1. hydroxylated (0001) surface of α-Al2O3 with a bridging OH density of 15.3 nm⁻², reaction O-H* + O-MoCl4* → (O)2MoCl3* + HCl (later ligand exchange; following O-H* + MoCl5 → O-MoCl4* + HCl; the grafted Mo is bonded to one O of the surface), lateral cell area of 1.37 nm²: RPBE//r²SCAN+rVV10 (remark: r2SCAN+rVV10 missed its lab check on barriers; other bonds change too) reverse barrier (from the adsorbed products) 1.10 eV
2. hydrogen-passivated Si0.5Ge0.5(100)-2×1 surface with a single H bonded to every dimer atom, etch step (*Ge)Si(OH)3 + H2O(g) → *GeH + Si(OH)4(g) (H2O breaking the last Si-Ge back bond; once the site has reacted with 2 H2O), surface Si with pre-reaction bonds to O of 1.63, 1.64 and 1.64 Å and to Ge of 2.39 Å, of which the 2.39 Å one breaks, lateral cell area 1.22 nm²: r²SCAN+rVV10 (remark: this method missed its lab check on barriers; may include the relief of strain in an etched pit; one random arrangement of the alloy) reverse barrier (from the adsorbed products) 1.96 eV
3. DB_Si (Ge2Si back-bond configuration) near the Si0.75Ge0.25(001)/SiO2/HfO2 interface (Si0.75Ge0.25 at the in-plane lattice constant of Si), 0.6 Å into the Si0.75Ge0.25 from interface 4, the lower (001) face of Si0.75Ge0.25 against SiO2, total charge 0, reaction: Si-H + NH3 → Si-NH2 + H2: HSE06 (remark: one path at one site in one model; the bonds that change differ from those named; an end point may not be fully relaxed; more than one step, with one saddle converged; the path dips below its end; not checked against measurements) reverse barrier 1.01 eV
4. clean Si(001)-2×1, reaction BH3(g) → BH2* + H* (dissociative adsorption; BH2 goes to the Sb atom and H to the Si atom) at the two atoms of one dimer (bare Si and bare Sb), 2.36 nm² cell: HSE06-D3(BJ)//r²SCAN+rVV10 (remark: r2SCAN+rVV10 missed its lab check on barriers; a higher saddle may lie on the way; other bonds change too) reverse barrier 0.90 eV
5. near-interface regular Si-Si bond in Si4O5N2 on Si(001), 0.1 Å into the amorphous Si4O5N2 from interface 2, total charge 0, reaction: Si-Si + HF → Si-F + H-Si: HISS (remark: one path at one site in one model; not checked against measurements) reverse barrier 1.30 eV
6. Si dangling bond (three C back bonds) near the interface of SiO2 with the polar faces of 4H-SiC, 0.8 Å into the 4H-SiC from interface 1, the Si face, (0001), of 4H-SiC against SiO2, total charge 0, reaction: Si• + HCl → Si-Cl + H: LC-ωPBE (remark: one path at one site in one model; the released atom ends up bonded, not free; an end point may not be fully relaxed; not checked against measurements) reverse barrier 2.87 eV
7. (100) germanium with a 2×1 dimer reconstruction and every dimer atom singly F-terminated, etch step (*Ge)GeF3 + HF(g) → *GeH + GeF4(g) (HF breaking the last Ge-Ge back bond; once the site has reacted with 2 F2), 1.28 nm² slab model: r²SCAN+rVV10 (remark: this method missed its lab check on barriers; a higher saddle may lie on the way; may include the relief of strain in an etched pit; the by-product is still bonded) reverse barrier (from the adsorbed products) 1.14 eV
8. Ge3≡Ge• dangling bond near the GeO2/Ge(001) interface, 1.5 Å into the Ge from interface 2, total charge 0, reaction: Ge• + H2 → Ge-H + H: HISS (remark: one path at one site in one model; the released atom ends up bonded, not free; not checked against measurements) reverse barrier 0.20 eV
9. near-interfacial V_O in an amorphous Al2O3/InGaZn4O7 bilayer, both layers amorphous, 1.3 Å into the amorphous Al2O3 from interface 2, total charge +2, reaction: H in the O vacancy + H on a nearby anion → the vacancy + H2: HSE06 (remark: one path at one site in one model; may include a change elsewhere in the stack; not checked against measurements) reverse barrier 1.04 eV
10. α-cristobalite SiO2(101) with 4.9 Q3 silanols (single Si-OH) per nm², reaction O-Hf(NEtMe)3* + N2H4 → O-Hf(NEtMe)2(NHNH2)* + HNEtMe (co-reactant's ligand exchange; following O-H* + Hf(NEtMe)4 → O-Hf(NEtMe)3* + HNEtMe; the grafted Hf is bonded to one O and one OH of the surface), lateral cell area of 1.63 nm²: RPBE//r²SCAN+rVV10 (remark: r2SCAN+rVV10 missed its lab check on barriers; a barrierless path may exist; a higher saddle may lie on the way; a lower path may exist; other bonds change too) reverse barrier (from the adsorbed products) 1.44 eV
11. AlN(0001), with three F for every four top Al atoms, etch step *AlF + HF(g) → *AlF-F + H (on 1 N) (HF splitting its H-F bond), starting coordination of one N at the site: 4 Al at 1.91, 1.91, 1.91, 1.91 Å, A_cell = 1.00 nm²: rev-vdW-DF2//r²SCAN+rVV10 (remark: not checked against measurements; a higher saddle may lie on the way; the polar slab has an unscreened field; the saddle covers only a later part of the step; the saddle covers only part of the step) reverse barrier 0.67 eV
12. a Ga dangling bond (backed by two As and one O) near the interface of Al2O3 on Ga-terminated GaAs(001), 0.5 Å into the GaAs from interface 2, the lower cation-terminated (001) face of GaAs against Al2O3, total charge 0, reaction: Ga• + NH3 → Ga-NH2 + H: LC-ωPBE (remark: one path at one site in one model; the released atom ends up bonded, not free; not checked against measurements) reverse barrier 0.66 eV
13. O vacancy near the amorphous SiO2/amorphous InGaZnO4 interface (model 2), 1.8 Å into the amorphous SiO2 from interface 1, total charge +1, reaction: among the atoms of Si-H-Si, a step that breaks In-O, In-O, Zn-O, O-Si and Si-H and forms In-O, In-O, Si-Si and O-H: r2SCAN (remark: one path at one site in one model; a more direct path may be much lower; more than one step, with one saddle converged; the products have a lower arrangement; not checked against measurements) reverse barrier 1.72 eV
14. an O vacancy near the interface of amorphous Al2O3 on amorphous In3GaZn2O8, 1.4 Å into the amorphous Al2O3 from interface 2, total charge +2, reaction: H in the O vacancy + H on a nearby anion → the vacancy + H2: HISS (remark: one path at one site in one model; the products have a lower arrangement; not checked against measurements) reverse barrier 0.53 eV
15. a-Si3N4 with 4.3 NH2/nm² and 4.3 NH/nm², etch step (*N)2SiF2 + H2O(g) → (*N)SiF2(OH) + *NH (H2O breaking the Si-N back bond; once the site has reacted with 1 HF; the site also has a dative bond to *NH), at the Si that starts bonded to F at 1.64, F at 1.68, N at 1.86, N at 1.96 and N at 1.97 Å, whose 1.96 Å bond breaks, 1.16 nm² cell: RPBE//r²SCAN+rVV10 (remark: r2SCAN+rVV10 missed its lab check on barriers; a barrierless path may exist; a higher saddle may lie on the way; its edge-sharing tetrahedra may be unusually reactive; one patch of a glass that a learned potential made; one site of one small amorphous model; other bonds change too; the saddle covers only a later part of the step; the saddle covers only part of the step; the surface is metastable, as it has a lower form) reverse barrier 1.74 eV
16. GaAs (111)B (clean, 2x2 reconstruction), reaction Ga(CH3)3(g) → Ga(CH3)2* + CH3* (dissociative adsorption) at two atoms of one trimer (bare As and bare As), lateral cell area of 1.66 nm²: rev-vdW-DF2//r²SCAN+rVV10 (remark: r2SCAN+rVV10 missed its lab check on barriers; other bonds change too) reverse barrier 0.64 eV
17. near-interfacial V_O in an amorphous Al2O3/InGa3Zn2O8 bilayer, both layers amorphous, 1.2 Å into the amorphous Al2O3 from interface 1, total charge 0, reaction: the O vacancy + H2 → 2 H on its cations: r2SCAN (remark: one path at one site in one model; the products have a lower arrangement; not checked against measurements) reverse barrier 0.83 eV, reaction energy (final less initial state) -0.29 eV
18. HfO2(-111) (monoclinic, fluorinated surface, 18.3 F/nm²), ligand transfer F* + BCl3 → Cl* + BFCl2, which hands Cl to a top Hf atom (originally bonded to 5 F and 3 O; already with 2 Cl in place of as many F; already 2.8 Å from its original site), A = 1.31 nm² per surface cell: ωB97M-V//r²SCAN+rVV10 (remark: r2SCAN+rVV10 missed its lab check on barriers; a higher saddle may lie on the way; other bonds change too; the saddle covers only part of the step; the starting surface has a lower form; the surface is metastable, as it has a lower form) reverse barrier (from the adsorbed products) 0.81 eV
19. N DB with two Si back bonds and one Al back bond near the Si3N4/Al0.25Ga0.75N interfaces on the polar faces, 1.2 Å into the amorphous Si3N4 from interface 1, the metal face, (0001), of Al0.25Ga0.75N against Si3N4, total charge 0, reaction: N-H + H′2 → N-H′ + HH′: HSE06 (remark: one path at one site in one model; an end point may not be fully relaxed; more than one step, with one saddle converged; the path dips below its end; not checked against measurements) reverse barrier 1.25 eV
20. dangling bond on a silicon atom with two Si and one O nearest neighbors, in the vicinity of the interface of the Si(001)/SiO2/HfO2 stack, 0.6 Å into the Si from interface 1, the upper (001) face of Si against SiO2, total charge 0, reaction: Si-H + H2O → Si-OH + H2: r2SCAN (remark: one path at one site in one model; the products have a lower arrangement; not checked against measurements) reverse barrier 1.44 eV, reaction energy (final less initial state) 1.83 eV
21. near-interfacial V_O in an amorphous HfO2/InGaZn4O7 bilayer, both layers amorphous, 6.7 Å into the amorphous InGaZn4O7 from interface 1, total charge +1, reaction: H in the O vacancy → the vacancy + H on a nearby anion: HISS (remark: one path at one site in one model; the products have a lower arrangement; not checked against measurements) reverse barrier 0.62 eV, reaction energy (final less initial state) 0.64 eV
22. dangling orbital on nitrogen back-bonded to one Al and two Ga atoms close to where Al2O3 meets the Al0.25Ga0.75N(0001) surface, 1.1 Å into the Al0.25Ga0.75N from interface 2, the N face, (000-1), of Al0.25Ga0.75N against Al2O3, total charge 0, reaction: N• + H2 → N-H + H: RPBE (remark: one path at one site in one model; a doubtful saddle; no saddle lies above both ends; not checked against measurements) reverse barrier 0.61 eV
23. interfacial Ge dangling bond (Si₂Ge back-bonds) at SiO2 on unstrained Si0.5Ge0.5(001), 0.9 Å into the Si0.5Ge0.5 from interface 1, total charge +1, reaction: Ge-H + H on an anion → bare Ge + H2: HSE06 (remark: one path at one site in one model; this method missed its lab check) reverse barrier 0.51 eV
24. GaN(10-10) passivated with a single NH2 on every outermost Ga and a single H on every outermost N, etch step *NH + HCl(g) → Cl (on 1 Ga) + *NH-H (HCl splitting its H-Cl bond), 0.99 nm² slab model: HSE06-D3(BJ)//r²SCAN+rVV10 (remark: not checked against measurements; a barrierless path may exist; a higher saddle may lie on the way; the saddle covers only a later part of the step; the saddle covers only part of the step) reverse barrier 0.20 eV
25. a Si dangling bond (backed by two O and one Si) near the interface of SiO2 on Si0.75Ge0.25(110) strained to Si, 1.4 Å into the amorphous SiO2 from interface 1, total charge 0, reaction: Si-H + HF → Si-F + H2: HISS (remark: one path at one site in one model; the products have a lower arrangement; not checked against measurements) reverse barrier 2.25 eV, reaction energy (final less initial state) -0.60 eV
26. a Si dangling bond (backed by three Si) near the interface of Al2O3 on Si(001), 0.9 Å into the Si from interface 1, the upper (001) face of Si against Al2O3, total charge +1, reaction: Si-H + H in a bond of the channel → bare Si + H2: r2SCAN (remark: one path at one site in one model; an end point may not be fully relaxed; more than one step, with one saddle converged; the path dips below its end; the same calculation in HSE06 missed its lab check) reverse barrier 0.08 eV
27. near-interface Si dangling bond with three C back-bonds at Al2O3/4H-SiC(0001), 0.8 Å into the 4H-SiC from interface 1, the Si face, (0001), of 4H-SiC against Al2O3, total charge +1, reaction: Si-H + H in a bond of the channel → bare Si + H2: HSE06 (remark: one path at one site in one model; an end point may not be fully relaxed; more than one step, with one saddle converged; the path dips below its end; this method missed its lab check) reverse barrier 0.48 eV
28. otherwise H-terminated 4H-SiC(000-1) with bilayer steps, reaction Si2H6(g) → SiH3* + SiH3* (dissociative adsorption; SiH3 goes to the C atom and SiH3 to the Si atom) at an atom of a step's edge and a top atom bonded to it (bare Si and bare C), lateral cell area of 2.62 nm²: RPBE//r²SCAN+rVV10 (remark: r2SCAN+rVV10 missed its lab check on barriers; other bonds change too; the product isn't quite the equation's) reverse barrier 0.78 eV
29. Mo(110) bearing 3.6 terrace F per nm², etch step *MoF2 + *F → MoF3(g) (the Mo is an adatom, and takes F from the terrace), A = 1.12 nm² per surface cell: RPBE//r²SCAN+rVV10 (remark: not checked against measurements; a structure isn't fully relaxed; its electronic state is in doubt) reverse barrier (from the adsorbed products) 0.11 eV
30. fluorinated anatase TiO2(001), with 4.7 terminal F per nm², etch step *TiF + *O + HF(g) + H2O(g) → *TiF-F + *O-H + H2O(g) (HF splitting its H-F bond over TiF and O, with H2O as the proton's relay), A = 1.28 nm² per surface cell: RPBE//r²SCAN+rVV10 (remark: not checked against measurements; a barrierless path may exist; a higher saddle may lie on the way; the saddle covers only a later part of the step; the saddle covers only part of the step) reverse barrier (from the adsorbed products) 0.52 eV
31. an O vacancy near the interface of amorphous HfO2 on amorphous In2O3, 6.5 Å into the amorphous In2O3 from interface 1, total charge 0, reaction: the O vacancy + H2 → 2 H on its cations: r²SCAN+rVV10 (remark: one path at one site in one model; more than one step, with one saddle converged; not checked against measurements) reverse barrier 0.71 eV
32. a regular Hf-O bond near the interface of amorphous HfO2 on monolayer WSe2, 2.4 Å into the amorphous HfO2 from interface 1, total charge 0, reaction: Hf-O + H2O → Hf-OH + H-O: HSE06+D3(BJ) (remark: one path at one site in one model; the end is hardly a minimum; the products have a lower arrangement; not checked against measurements) reverse barrier 0.02 eV, reaction energy (final less initial state) 1.01 eV